Within PBEsol, a Sn_Ge center in zinc-blende GeSi (ordered model, neutral) is found to have a distance between Sn and its 4 nearest Si neighbours of 2.53 Å and a spring constant along the Sn–Si axis for each of the 4 nearest Si atoms of 7.6 eV/Å².